Relaxed structures from a DFT study of interstitial O near the interface of amorphous SiO2 on amorphous InGaZnO4

They can include metastable forms and reference structures, such as a clean host or a free molecule. Learned potentials proposed many of the starting structures, and made any amorphous part.

A periodic cell (Ga20In20O151Si35Zn20), relaxed in r2SCAN:
246
Lattice="11 0 0 0 11 0 0 0 26.3236" pbc="T T T"
O 4.763 10.31 0.045
Si 9.328 10.077 0.089
O 7.635 9.982 0.153
O 9.79 0.552 0.379
O 6.738 1.9 0.369
O 4.653 3.767 0.549
O 1.549 7.495 0.513
Zn 8.856 2.14 0.577
Zn 0.467 5.784 0.568
Ga 6.295 0.172 0.706
O 2.181 2.527 0.72
O 2.116 10.464 0.801
In 5.417 5.812 0.89
O 9.562 6.028 0.973
O 6.666 7.475 1.145
O 10.001 9.056 1.184
In 8.663 7.558 1.916
Ga 0.917 8.732 1.905
Zn 3.004 3.901 1.974
In 1.927 1.029 2.192
O 9.058 3.198 2.158
O 1.06 4.735 2.177
O 6.085 10.787 2.466
O 4.326 5.42 2.643
Zn 4.649 9.388 2.678
O 2.723 8.482 2.803
Ga 10.682 3.613 2.856
O 6.014 2.844 3.08
O 10.937 7.503 3.084
O 0.768 10.263 3.139
O 0.485 2.034 3.333
O 3.547 10.947 3.311
O 3.179 2.552 3.442
Zn 7.894 2.456 3.47
Ga 5.584 4.508 3.725
Zn 3.684 7.014 3.686
O 8.16 8.505 3.694
Zn 7.424 10.259 3.829
Zn 0.752 5.913 3.877
In 5.078 1.221 3.977
O 7.047 5.6 3.956
Ga 2.291 9.853 4.138
O 8.62 0.745 4.194
O 5.153 8.224 4.229
O 10.318 4.545 4.471
In 10.694 0.582 4.636
O 2.411 6.151 4.829
In 9.949 8.169 4.824
Zn 6.834 7.375 4.869
Ga 2.61 2.22 5.174
O 6.179 10.878 5.243
O 1.819 0.568 5.404
O 7.352 2.954 5.396
O 4.799 4.564 5.405
In 8.316 4.892 5.538
O 2.704 9.025 5.691
O 10.608 9.827 5.791
O 4.33 1.93 5.939
O 8.607 6.945 5.914
Zn 5.045 9.35 5.945
Ga 3.14 5.018 6.125
O 0.228 6.987 6.086
O 1.902 3.585 6.231
Zn 10.911 3.654 6.2
In 7.996 1.125 6.328
O 10.187 1.842 6.275
Ga 1.898 7.58 6.506
Ga 5.759 3.368 6.552
O 6.153 7.902 6.921
O 6.904 4.663 7.315
O 9.619 4.721 7.3
O 3.09 6.434 7.338
In 2.053 10.514 7.264
Ga 10.038 6.599 7.496
O 8.14 10.395 7.474
O 6.21 1.775 7.603
O 4.252 10.163 7.582
Ga 4.562 0.97 7.738
Zn 10.04 9.803 7.671
O 3.99 3.948 7.794
Ga 7.505 8.695 7.924
Zn 5.072 6.673 8.014
O 1.59 8.624 8.144
O 2.799 1.345 8.25
Zn 10.479 1.681 8.291
O 9.24 8.078 8.313
O 8.591 2.113 8.4
O 0.366 10.982 8.452
Ga 2.431 3.093 8.603
Ga 8.048 3.93 8.571
O 4.625 4.877 8.73
O 0.41 6.159 8.771
O 0.617 3.249 8.873
Ga 6.959 1.377 9.37
In 2.216 7.053 9.458
O 4.307 7.661 9.542
O 6.851 9.009 9.636
O 5.093 0.718 9.696
Ga 10.753 4.711 9.664
In 4.797 9.62 9.815
O 6.847 3.188 9.932
O 8.911 4.98 9.866
Zn 0.926 9.747 10.021
O 3.245 3.153 10.341
Zn 5.154 3.996 10.43
O 2.851 10.175 10.739
O 6.115 5.825 10.771
O 10.276 10.375 10.83
O 7.679 0.616 10.883
O 3.111 5.87 10.905
In 3.144 1.179 10.979
In 8.372 9.551 10.95
O 1.293 8.136 11.143
Ga 7.891 5.797 11.258
O 9.742 2.541 11.408
O 0.411 5.004 11.367
Ga 4.661 6.763 11.374
Zn 2.252 4.312 11.581
O 8.872 7.303 11.687
Ga 10.554 0.93 11.803
O 1.256 1.64 11.93
In 7.73 2.566 11.854
O 4.741 8.555 12.053
O 5.626 2.616 12.242
In 0.146 6.938 12.395
Zn 10.387 3.913 12.636
O 7.735 4.564 12.649
In 2.661 8.968 12.746
O 7.559 9.492 12.889
O 3.564 1.214 13.064
O 4.528 5.745 13.173
O 9.907 0.104 13.395
Si 5.082 1.63 13.484
O 2.377 4.22 13.517
O 2.138 6.933 13.483
Ga 5.736 9.244 13.537
O 5.899 0.22 13.563
Zn 8.482 7.893 13.594
O 10.195 5.575 13.695
O 10.366 8.445 13.686
Zn 7.889 0.206 13.768
O 1.346 10.219 13.764
In 6.004 4.329 13.914
In 1.833 2.1 13.976
Si 3.062 5.664 13.953
O 8.171 2.1 14.053
O 10.793 2.737 14.136
Si 10.809 9.937 14.134
O 6.606 7.789 14.447
O 4.062 9.267 14.509
O 5.17 2.617 14.729
Si 9.422 2.584 14.998
Si 9.728 5.496 15.236
O 3.358 5.696 15.545
O 8.635 6.701 15.474
O 9.043 4.066 15.554
O 6.349 5.348 15.602
Si 6.98 6.786 15.68
O 10.344 10.075 15.699
O 2.101 2.058 15.952
Si 4.037 9.731 16.079
O 9.702 1.592 16.24
O 0.023 5.699 16.163
O 5.372 10.631 16.25
O 2.726 10.555 16.505
O 7.881 10.795 16.471
Si 9.487 0.044 16.659
Si 2.452 1.046 17.125
O 4.387 3.777 17.066
Si 3.563 5.145 17.05
O 6.631 7.459 17.102
O 4.202 8.502 17.103
Si 6.491 0.215 17.238
O 6.3 1.815 17.384
O 2.072 4.946 17.684
Si 0.566 5.531 17.661
Si 4.953 2.558 17.933
Si 5.223 7.54 17.905
O 3.774 1.451 17.996
O 4.419 6.15 18.002
O 1.246 0.983 18.201
O 9.913 10.786 18.187
O 0.567 7.026 18.294
O 10.559 4.58 18.507
O 6.426 10.561 18.72
Si 10.912 0.739 19.046
O 10.058 2.092 19.302
O 5.356 3.112 19.409
O 5.685 8.115 19.357
O 2.599 8.15 19.618
Si 1.158 7.413 19.732
Si 10.325 3.603 19.771
Si 5.844 9.645 19.912
O 3.115 4.008 20.424
O 4.328 10.014 20.371
O 0.289 0.057 20.453
O 0.161 8.421 20.509
O 1.36 6.057 20.577
O 0.645 3.547 20.689
Si 4.697 3.865 20.659
O 9.098 4.14 20.706
O 5.242 5.383 20.858
Si 3.325 8.861 20.89
Si 1.779 4.594 21.089
O 6.73 9.803 21.248
Si 0.601 9.753 21.336
O 2.167 9.604 21.738
O 4.046 7.687 21.765
O 4.964 3.022 22.012
Si 5.012 6.426 22.07
Si 8.82 3.968 22.289
O 6.487 6.965 22.405
O 7.542 3.025 22.534
O 1.936 4.729 22.686
O 10.804 9.855 22.715
O 8.902 8.038 22.833
Si 6.737 10.369 22.786
O 6.058 0.836 22.878
Si 6.102 2.435 22.989
O 10.164 3.422 22.998
O 8.535 5.406 23.048
O 8.312 10.601 23.134
Si 7.851 6.888 23.222
O 4.386 5.581 23.335
Si 9.425 9.473 23.415
O 6.06 9.359 23.827
Si 2.933 5.075 23.893
O 5.767 2.905 24.504
Si 10.584 3.439 24.569
O 2.369 6.361 24.72
O 0.756 2.356 24.813
O 2.98 3.713 24.783
O 7.572 6.938 24.829
O 9.705 9.382 24.995
O 3.012 0.94 25.115
O 2.833 9.101 25.072
O 10.921 4.933 25.154
O 9.149 3.173 25.317
Si 2.265 2.383 25.424
In 8.717 5.272 25.613
In 6.194 8.467 25.639
Si 2.753 7.591 25.706
Si 3.163 10.492 25.887
Si 5.957 3.221 26.077
O 4.309 7.302 26.187
O 6.893 4.556 26.297

A periodic cell (Ga20In20O151Si35Zn20), relaxed in r2SCAN:
246
Lattice="11 0 0 0 11 0 0 0 26.3236" pbc="T T T"
O 4.739 10.325 0.037
Si 9.307 10.107 0.092
O 7.615 10.012 0.16
O 9.77 0.577 0.414
O 6.717 1.927 0.423
Zn 0.465 5.81 0.548
O 1.531 7.519 0.51
Zn 8.841 2.165 0.614
O 4.626 3.794 0.568
Ga 6.259 0.191 0.715
O 2.143 2.557 0.697
O 2.087 10.479 0.8
In 5.392 5.833 0.923
O 9.567 6.059 0.978
O 6.665 7.476 1.124
O 9.98 9.066 1.165
In 8.64 7.574 1.921
Ga 0.865 8.758 1.903
Zn 2.977 3.926 1.967
O 9.01 3.33 2.125
In 1.861 1.065 2.16
O 1.057 4.796 2.176
O 5.992 10.836 2.47
O 4.266 5.475 2.661
Zn 4.546 9.455 2.67
Ga 10.647 3.702 2.834
O 2.63 8.524 2.827
O 5.929 2.924 3.115
O 10.878 7.539 3.096
O 0.652 10.293 3.147
O 0.393 2.081 3.245
O 3.456 10.988 3.326
O 3.101 2.553 3.385
Zn 7.794 2.624 3.411
O 8.097 8.599 3.639
Zn 3.618 7.057 3.702
Ga 5.544 4.593 3.766
Zn 7.387 10.365 3.796
O 6.998 5.737 3.857
Zn 0.756 5.966 3.878
In 4.978 1.29 4.004
O 8.471 0.949 4.117
Ga 2.182 9.928 4.142
O 5.064 8.307 4.22
O 10.286 4.658 4.429
In 10.548 0.703 4.578
Zn 6.774 7.505 4.816
In 9.895 8.284 4.793
O 2.344 6.287 4.925
Ga 2.441 2.257 5.109
O 6.17 10.967 5.242
O 1.602 0.613 5.402
O 4.76 4.691 5.41
In 8.362 5.033 5.35
O 7.238 3.257 5.497
O 2.582 9.158 5.718
O 9.995 10.059 5.748
O 4.085 1.825 5.886
O 1.725 3.74 5.899
O 8.533 7.061 5.882
Zn 4.967 9.464 5.899
O 10.046 1.968 6.198
Ga 3.084 4.986 6.209
O 0.15 7.251 6.17
In 7.88 1.313 6.251
Zn 10.834 3.755 6.33
Ga 1.923 7.612 6.439
Ga 5.609 3.626 6.753
O 6.074 8.04 6.875
O 9.4 4.87 7.226
O 3.178 6.529 7.312
In 1.98 10.662 7.305
O 6.086 1.937 7.506
Ga 9.873 6.76 7.491
O 4.177 10.257 7.54
Ga 4.452 1.111 7.705
O 3.912 3.961 7.671
O 6.575 4.984 7.669
Zn 9.812 10.037 7.671
O 7.783 10.704 7.776
Zn 5.231 6.495 7.877
Ga 7.332 8.858 7.933
Zn 10.433 1.798 8.244
O 1.705 8.733 8.228
O 8.524 2.239 8.293
O 9.072 8.305 8.294
O 0.237 0.048 8.419
O 2.762 1.436 8.466
O 0.6 3.308 8.622
Ga 7.986 4.045 8.572
Ga 2.574 3.342 8.812
O 0.136 6.423 8.814
Ga 7.016 1.199 9.122
In 2.202 6.978 9.307
O 4.358 7.409 9.513
O 5.173 0.629 9.602
Ga 0.017 4.782 9.624
In 4.703 9.562 9.585
O 2.197 4.99 9.687
O 6.713 8.817 9.698
O 6.799 3.103 9.875
O 9.078 4.793 9.882
Zn 1 9.556 9.966
O 3.538 3.067 10.541
O 7.804 0.47 10.662
O 2.944 10.05 10.729
O 6.447 5.73 10.786
In 8.435 9.408 10.805
In 3.259 1.078 10.901
Zn 5.309 3.872 10.86
O 10.415 10.119 10.887
Ga 5.18 6.946 11.116
O 1.52 7.915 11.149
Ga 8.205 5.643 11.282
O 9.903 2.305 11.408
In 7.887 2.396 11.539
Zn 2.315 4.338 11.545
O 0.36 4.939 11.467
O 9.034 7.231 11.682
Ga 10.719 0.721 11.776
O 4.07 5.537 11.84
O 1.398 1.449 11.918
O 4.889 8.482 12.071
O 5.942 2.558 12.41
In 0.218 6.858 12.416
Zn 10.289 3.833 12.639
O 8.137 4.295 12.594
In 2.794 8.822 12.739
O 7.681 9.428 12.77
O 3.732 1.198 13.034
O 4.533 5.592 13.261
O 10.047 0.027 13.433
Si 5.232 1.531 13.531
O 2.364 4.144 13.517
O 2.179 6.833 13.545
Ga 5.88 9.202 13.52
O 6.054 0.12 13.552
Zn 8.046 0.138 13.649
Zn 8.598 7.877 13.557
O 10.461 8.355 13.74
O 10.228 5.561 13.768
O 1.468 10.073 13.768
In 1.941 2.023 13.912
O 10.899 2.699 14.144
Si 3.021 5.538 14.051
O 8.279 2.005 14.194
Si 10.933 9.84 14.172
In 6.844 3.729 14.286
O 6.814 7.812 14.476
O 4.197 9.198 14.494
O 5.368 2.398 14.86
Si 9.601 2.479 15.057
Si 9.806 5.428 15.296
O 6.373 5.323 15.378
O 9.069 3.97 15.548
O 3.385 5.603 15.61
O 8.713 6.584 15.645
Si 7.066 6.714 15.662
O 10.459 9.998 15.734
O 2.21 1.999 15.899
Si 4.144 9.674 16.061
O 0.126 5.517 16.195
O 9.889 1.514 16.307
O 5.485 10.562 16.262
O 2.829 10.505 16.465
O 7.998 10.761 16.534
Si 9.607 10.962 16.705
Si 2.539 0.993 17.083
O 4.505 3.73 17.105
Si 3.61 5.054 17.116
O 6.631 7.298 17.093
O 4.26 8.441 17.089
Si 6.587 0.162 17.263
O 6.394 1.763 17.441
Si 0.631 5.428 17.711
O 2.13 4.821 17.756
Si 5.25 7.47 17.914
O 3.848 1.388 17.98
Si 5.027 2.488 17.973
O 4.422 6.097 18.056
O 1.326 0.943 18.155
O 10.032 10.694 18.231
O 0.619 6.952 18.272
O 10.592 4.516 18.552
O 6.483 10.506 18.74
Si 0.025 0.687 19.05
O 10.144 2.02 19.313
O 5.736 8.064 19.349
O 5.376 3.03 19.466
O 2.62 8.107 19.603
Si 1.176 7.379 19.716
Si 10.359 3.53 19.811
Si 5.874 9.591 19.917
O 3.137 4.008 20.434
O 4.349 9.953 20.354
O 0.442 0.035 20.457
O 0.184 8.404 20.479
O 1.352 6.026 20.57
O 0.671 3.509 20.74
Si 4.711 3.815 20.696
O 9.096 4.046 20.702
O 5.306 5.313 20.895
Si 3.353 8.797 20.882
Si 1.797 4.579 21.106
Si 0.651 9.71 21.339
O 6.739 9.767 21.26
O 4.073 7.617 21.736
O 2.203 9.509 21.765
O 4.92 2.978 22.06
Si 5.053 6.382 22.083
Si 8.802 3.947 22.291
O 6.51 6.965 22.407
O 7.503 3.038 22.557
O 1.958 4.751 22.693
O 10.822 9.841 22.695
O 8.923 8.042 22.84
Si 6.752 10.356 22.788
O 6.063 0.816 22.887
Si 6.082 2.414 23.025
O 10.139 3.398 23.007
O 8.552 5.408 23.003
O 8.33 10.608 23.104
Si 7.878 6.882 23.22
O 4.416 5.568 23.362
Si 9.441 9.483 23.406
O 6.084 9.347 23.833
Si 2.95 5.082 23.907
O 5.747 2.869 24.542
Si 10.562 3.44 24.574
O 2.38 6.365 24.733
O 0.74 2.36 24.794
O 2.981 3.711 24.778
O 7.596 6.928 24.824
O 9.704 9.438 24.99
O 2.989 0.947 25.108
O 2.813 9.113 25.069
O 10.904 4.936 25.152
O 9.131 3.177 25.332
Si 2.244 2.392 25.411
In 6.197 8.467 25.643
In 8.702 5.269 25.651
Si 2.743 7.608 25.715
Si 3.138 10.504 25.885
Si 5.931 3.235 26.106
O 4.296 7.328 26.206
O 6.861 4.575 26.302

A periodic cell (Ga20In20O151Si35Zn20, charge +1, net moment 1 μB), relaxed in r2SCAN:
246
Lattice="11 0 0 0 11 0 0 0 26.3236" pbc="T T T"
O 6.869 4.564 0.002
Si 9.321 10.106 0.115
O 4.713 10.298 0.104
O 7.628 9.993 0.178
O 6.71 1.912 0.398
O 9.775 0.57 0.48
O 1.543 7.492 0.504
Zn 8.83 2.16 0.573
O 4.626 3.773 0.566
Zn 0.449 5.806 0.565
Ga 6.269 0.174 0.702
O 2.124 2.517 0.698
O 2.051 10.423 0.776
In 5.398 5.819 0.921
O 9.545 6.027 0.998
O 6.63 7.494 1.164
O 9.994 9.052 1.177
Zn 2.994 3.897 1.929
In 8.627 7.586 1.88
Ga 0.915 8.755 1.865
In 1.861 1.02 2.147
O 9.06 3.248 2.15
O 1.073 4.761 2.181
O 6.045 10.828 2.47
Zn 4.584 9.422 2.615
O 4.296 5.44 2.669
Ga 10.691 3.651 2.837
O 2.693 8.493 2.81
O 6.015 2.897 3.143
O 10.97 7.495 3.058
O 0.718 10.293 3.102
O 0.485 2.078 3.348
O 3.486 10.968 3.272
Zn 7.856 2.497 3.409
O 3.157 2.568 3.39
Zn 3.663 7.035 3.702
O 8.153 8.572 3.661
Ga 5.546 4.551 3.773
Zn 7.385 10.316 3.829
In 5.004 1.26 3.931
O 7.016 5.664 3.891
Zn 0.815 5.932 3.879
Ga 2.23 9.891 4.123
O 8.538 0.858 4.2
O 5.134 8.274 4.187
O 10.34 4.563 4.473
In 10.623 0.639 4.602
In 9.96 8.174 4.747
Zn 6.821 7.438 4.809
O 2.431 6.183 4.929
Ga 2.503 2.248 5.094
O 6.138 10.968 5.234
In 8.392 4.961 5.342
O 1.741 0.582 5.37
O 4.772 4.639 5.442
O 7.256 3.193 5.601
O 2.662 9.059 5.674
O 10.587 9.853 5.678
O 4.226 1.952 5.85
O 8.596 6.983 5.861
Zn 5.042 9.372 5.87
O 0.224 7.009 6.052
O 1.817 3.608 6.171
In 7.873 1.252 6.317
O 10.079 1.854 6.285
Zn 10.84 3.649 6.28
Ga 3.138 4.971 6.259
Ga 1.945 7.537 6.427
Ga 5.618 3.536 6.715
O 6.179 7.955 6.861
In 1.951 10.499 7.234
O 9.414 4.768 7.266
O 3.214 6.476 7.371
Ga 10.037 6.607 7.443
O 8.057 10.445 7.373
Ga 4.455 0.998 7.517
Zn 9.924 9.916 7.468
O 4.266 10.166 7.503
O 6.074 1.846 7.607
O 6.492 4.924 7.725
Ga 7.559 8.707 7.825
O 3.928 3.949 7.873
Zn 5.317 6.602 8.04
O 1.58 8.586 8.106
O 2.736 1.272 8.155
O 9.304 8.131 8.248
Zn 10.334 1.666 8.317
O 8.45 2.211 8.402
O 0.239 10.956 8.398
Ga 2.408 3.025 8.512
Ga 7.933 4.037 8.588
O 0.433 6.045 8.645
O 0.565 3.198 8.762
In 2.309 6.931 9.325
Ga 6.791 1.476 9.369
O 4.374 7.636 9.518
In 4.898 9.589 9.523
Ga 10.769 4.651 9.622
O 6.899 8.954 9.551
O 5.015 0.667 9.701
Zn 0.447 9.341 9.689
O 6.647 3.27 9.947
Zn 4.933 4.252 9.866
O 8.935 4.888 9.915
O 3.217 3.08 10.262
O 2.897 10.195 10.426
O 3.406 5.626 10.618
O 6.173 5.931 10.606
O 7.608 0.634 10.785
O 1.089 7.836 10.806
O 10.214 10.282 10.808
In 8.286 9.609 10.919
In 3.367 1.205 11.047
O 0.506 4.904 11.301
Ga 7.877 5.732 11.264
O 9.789 2.398 11.414
Ga 4.73 6.754 11.386
O 2.067 9.745 11.436
Zn 2.355 4.271 11.538
O 8.912 7.19 11.708
Ga 10.66 0.8 11.786
In 7.744 2.526 11.823
O 1.375 1.489 11.939
O 4.684 8.461 12.224
O 5.691 2.329 12.333
In 0.082 6.826 12.311
Zn 10.552 3.756 12.592
O 7.65 4.492 12.624
O 7.612 9.425 12.868
O 3.65 0.924 13.124
O 4.545 5.641 13.122
In 2.77 8.791 13.299
O 2.156 6.771 13.392
O 10.009 10.991 13.394
O 2.441 4.083 13.471
Si 5.148 1.426 13.598
O 10.262 5.419 13.648
Zn 8.546 7.822 13.579
Ga 5.812 9.137 13.616
O 10.465 8.336 13.672
O 5.987 0.042 13.792
Zn 7.982 0.12 13.805
In 5.976 4.165 13.909
Si 3.102 5.52 13.933
In 1.9 1.899 13.997
O 8.252 2.011 14.028
O 10.888 2.614 14.119
O 1.396 10.125 14.068
Si 10.824 9.821 14.213
O 6.696 7.7 14.45
O 5.136 2.484 14.79
O 4.192 9.127 14.774
Si 9.51 2.475 14.975
Si 9.801 5.381 15.199
O 8.69 6.571 15.424
O 9.138 3.95 15.545
O 3.389 5.63 15.52
O 6.372 5.244 15.554
Si 7.041 6.662 15.668
O 10.201 9.895 15.718
O 2.19 1.961 15.96
O 0.085 5.643 16.128
O 9.801 1.468 16.201
Si 4.109 9.702 16.312
O 5.369 10.683 16.404
O 7.881 10.796 16.554
O 2.752 10.477 16.674
Si 9.492 10.962 16.701
O 4.399 3.729 17.065
Si 3.602 5.111 17.055
O 6.704 7.34 17.093
Si 2.489 1.013 17.2
O 4.32 8.504 17.341
Si 6.528 0.227 17.362
O 6.343 1.824 17.503
Si 0.587 5.506 17.649
O 2.111 4.962 17.687
Si 4.968 2.555 17.994
O 4.496 6.088 17.999
Si 5.354 7.45 17.988
O 3.795 1.444 18.078
O 1.252 1.029 18.235
O 9.972 10.737 18.212
O 0.543 7 18.282
O 10.587 4.537 18.479
O 6.496 10.521 18.814
Si 10.919 0.744 19.07
O 10.027 2.076 19.296
O 5.869 8.011 19.427
O 5.345 3.155 19.451
O 2.58 8.056 19.639
Si 1.104 7.39 19.736
Si 10.328 3.585 19.762
Si 5.902 9.56 19.966
O 4.354 9.894 20.325
O 3.114 4.119 20.434
O 0.302 0.087 20.483
O 0.138 8.453 20.478
O 1.22 6.041 20.61
O 0.656 3.503 20.674
Si 4.684 3.902 20.698
O 9.107 4.154 20.688
O 5.302 5.387 20.916
Si 3.313 8.799 20.884
Si 1.737 4.6 21.101
Si 0.603 9.759 21.333
O 6.729 9.767 21.326
O 2.172 9.589 21.712
O 4.02 7.649 21.795
O 4.902 3.03 22.042
Si 5.014 6.42 22.124
Si 8.799 4 22.267
O 7.497 3.088 22.512
O 6.457 7.01 22.504
O 1.904 4.717 22.698
O 10.816 9.856 22.718
Si 6.742 10.401 22.829
O 6.062 0.867 22.867
O 8.891 8.079 22.869
Si 6.077 2.465 22.991
O 10.132 3.436 22.987
O 8.534 5.441 23.027
O 8.32 10.644 23.159
Si 7.858 6.913 23.253
O 4.371 5.555 23.364
Si 9.434 9.514 23.43
Si 2.912 5.049 23.899
O 6.05 9.436 23.902
O 5.759 2.913 24.519
Si 10.552 3.432 24.555
O 2.348 6.329 24.735
O 0.717 2.337 24.786
O 2.959 3.68 24.779
O 7.604 6.948 24.868
O 9.725 9.458 25.011
O 2.977 0.913 25.116
O 2.831 9.077 25.055
O 10.892 4.914 25.172
O 9.112 3.162 25.301
Si 2.223 2.358 25.403
In 8.704 5.26 25.636
Si 2.745 7.571 25.697
In 6.184 8.457 25.651
Si 3.127 10.465 25.882
Si 5.932 3.232 26.089
O 4.3 7.288 26.183

A periodic cell (Ga20In20O151Si35Zn20, charge +2, net moment 2 μB), relaxed in r2SCAN:
246
Lattice="11 0 0 0 11 0 0 0 26.3236" pbc="T T T"
Si 9.334 10.103 0.073
O 4.723 10.301 0.127
O 7.639 10 0.167
O 9.806 0.564 0.424
O 6.751 1.919 0.472
Zn 0.484 5.813 0.507
O 1.568 7.501 0.504
Zn 8.872 2.152 0.575
O 4.653 3.768 0.581
Ga 6.286 0.177 0.714
O 2.127 2.541 0.706
O 2.056 10.434 0.813
In 5.427 5.821 0.9
O 9.589 6.051 0.971
O 6.69 7.474 1.135
O 10.024 9.061 1.14
Ga 0.908 8.798 1.844
Zn 3.025 3.922 1.922
In 8.675 7.587 1.903
O 9.098 3.299 2.106
In 1.868 1.058 2.164
O 1.108 4.815 2.165
O 6.031 10.867 2.487
Zn 4.569 9.478 2.607
O 4.309 5.494 2.658
Ga 10.712 3.72 2.817
O 2.668 8.53 2.814
O 10.935 7.581 3.094
O 6.003 2.968 3.16
O 0.686 10.327 3.158
O 3.478 10.998 3.332
O 0.503 2.146 3.359
O 3.174 2.579 3.371
Zn 7.857 2.631 3.366
O 8.157 8.636 3.638
Zn 3.666 7.075 3.69
Ga 5.577 4.638 3.772
Zn 0.832 6.015 3.813
Zn 7.435 10.4 3.785
O 7.037 5.767 3.878
In 5.01 1.317 3.958
O 8.538 0.979 4.144
Ga 2.221 9.898 4.123
O 5.1 8.352 4.203
O 10.322 4.699 4.41
In 10.608 0.714 4.607
Zn 6.821 7.546 4.782
In 9.95 8.303 4.791
O 2.394 6.301 4.941
Ga 2.466 2.289 5.063
O 6.219 0.039 5.245
O 1.667 0.647 5.426
O 4.784 4.755 5.429
In 8.4 5.085 5.369
O 7.293 3.317 5.561
O 2.56 9.143 5.724
Zn 5.048 9.496 5.85
O 10.136 10.058 5.79
O 4.154 1.943 5.865
O 8.581 7.092 5.894
O 1.769 3.71 6.008
In 7.902 1.348 6.236
O 10.08 2.004 6.245
Zn 10.841 3.805 6.174
Ga 3.098 5.021 6.21
O 0.187 7.222 6.176
Ga 1.936 7.604 6.484
Ga 5.64 3.669 6.718
O 6.149 8.096 6.854
O 9.512 4.908 7.287
In 1.993 10.633 7.266
O 3.092 6.486 7.429
O 6.135 1.994 7.518
Ga 9.957 6.789 7.503
O 4.213 10.299 7.46
Ga 4.51 1.129 7.582
O 3.918 4.039 7.72
O 6.571 5.044 7.668
Zn 9.863 10.095 7.699
O 7.865 10.761 7.765
Zn 5.279 6.589 7.885
Ga 7.435 8.889 7.901
Zn 10.472 1.89 8.222
O 9.168 8.315 8.29
O 1.669 8.74 8.252
O 0.292 0.138 8.448
O 2.809 1.419 8.404
O 8.558 2.336 8.391
Ga 7.904 4.091 8.59
Ga 2.579 3.249 8.651
O 0.724 3.409 8.787
O 0.306 6.386 8.889
Ga 7.019 1.277 9.132
In 2.275 7.067 9.447
O 4.426 7.613 9.384
In 4.781 9.658 9.499
O 5.173 0.718 9.57
Ga 10.793 4.786 9.599
O 6.778 8.917 9.645
O 6.729 3.198 9.94
O 8.946 4.984 9.868
Zn 0.932 9.663 9.891
O 3.363 3.264 10.435
O 2.921 10.149 10.527
O 7.804 0.546 10.677
In 3.195 1.194 10.699
O 10.299 10.114 10.821
O 6.183 5.81 10.872
In 8.315 9.489 10.9
Zn 5.218 3.963 10.999
O 3.232 5.986 11.007
Ga 4.8 6.947 11.123
O 9.928 2.434 11.301
O 0.479 5.021 11.334
Ga 7.962 5.754 11.253
O 1.46 8.143 11.311
In 7.905 2.45 11.525
Ga 10.575 0.752 11.627
Zn 2.344 4.446 11.698
O 8.869 7.301 11.688
O 1.327 1.253 11.785
O 4.769 8.562 12.058
In 10.975 7.005 12.161
O 5.96 2.302 12.39
O 8.13 4.385 12.506
Zn 10.422 3.876 12.584
In 2.8 9.398 12.558
O 3.697 0.822 12.81
O 7.541 9.485 12.888
O 4.893 4.686 13.066
O 9.886 0.083 13.331
Si 5.082 1.399 13.432
O 2.521 3.561 13.406
Zn 8.496 7.927 13.628
Ga 5.748 9.15 13.588
O 10.402 5.597 13.655
O 10.411 8.435 13.652
Zn 7.908 0.184 13.837
O 1.342 10.297 13.812
O 5.939 0.129 13.919
In 1.733 1.573 13.861
In 6.745 3.866 14.008
O 2.11 7.065 14.016
O 8.141 2.127 14.136
O 10.83 2.626 14.06
Si 10.785 9.935 14.107
Si 3.887 4.014 14.158
O 6.58 7.63 14.377
O 4.032 9.225 14.477
O 4.754 2.596 14.559
Si 9.511 2.538 14.986
Si 9.84 5.493 15.16
O 1.911 7.359 15.167
O 8.67 6.643 15.34
O 9.114 4.059 15.424
O 3.586 4.985 15.414
O 6.473 5.138 15.516
Si 7.006 6.626 15.6
O 10.34 10.056 15.664
O 2.274 1.746 15.804
Si 4.015 9.521 16.1
O 9.727 1.553 16.234
O 0.052 5.632 16.172
O 5.363 10.364 16.375
O 7.891 10.727 16.393
O 2.693 10.287 16.587
Si 9.485 0.001 16.657
Si 3.636 4.837 17.044
O 6.652 7.267 17.024
O 4.179 8.18 16.965
Si 2.459 0.828 17.103
O 4.423 3.47 17.223
Si 6.521 0.005 17.27
O 6.269 1.592 17.442
O 2.11 4.828 17.591
Si 0.608 5.424 17.666
Si 5.243 7.327 17.842
O 4.502 5.901 17.905
O 1.168 0.921 18.065
O 3.737 1.175 18.066
Si 4.936 2.26 18.112
O 9.871 10.719 18.18
O 0.61 6.924 18.269
O 10.608 4.464 18.498
O 6.586 10.342 18.734
Si 10.908 0.662 19.024
O 10.064 2.008 19.309
O 5.692 7.943 19.276
O 5.335 2.817 19.576
O 2.624 8.039 19.573
Si 1.179 7.32 19.716
Si 10.335 3.517 19.789
Si 5.893 9.455 19.895
O 4.372 9.876 20.28
O 3.118 3.919 20.418
O 0.364 10.965 20.389
O 1.363 5.957 20.545
O 0.187 8.338 20.482
O 0.65 3.458 20.712
Si 4.682 3.725 20.74
O 9.092 4.066 20.688
Si 3.356 8.751 20.842
O 5.277 5.235 20.875
Si 1.786 4.511 21.099
O 6.723 9.635 21.257
Si 0.642 9.67 21.305
O 4.077 7.575 21.705
O 2.21 9.509 21.693
O 4.877 2.958 22.142
Si 5.047 6.327 22.056
Si 8.796 3.925 22.277
O 6.51 6.906 22.376
O 7.489 3.019 22.531
O 1.959 4.689 22.686
O 10.835 9.804 22.674
O 6.074 0.774 22.814
O 8.922 8.007 22.834
Si 6.752 10.306 22.756
Si 6.088 2.366 23.028
O 10.138 3.37 22.983
O 8.554 5.375 23.02
O 8.332 10.569 23.051
Si 7.871 6.849 23.205
O 4.412 5.535 23.347
Si 9.446 9.455 23.378
O 6.081 9.339 23.843
Si 2.952 5.043 23.897
Si 10.569 3.421 24.548
O 5.788 2.777 24.569
O 2.389 6.335 24.721
O 0.746 2.339 24.784
O 2.991 3.686 24.794
O 7.586 6.904 24.812
O 9.703 9.438 24.966
O 2.992 0.919 25.147
O 10.913 4.916 25.134
O 2.839 9.092 25.073
O 9.135 3.165 25.307
Si 2.243 2.369 25.414
In 8.722 5.26 25.631
In 6.228 8.441 25.634
Si 2.772 7.577 25.696
Si 3.136 10.472 25.909
Si 5.96 3.206 26.115
O 4.327 7.299 26.182
O 6.882 4.554 26.296
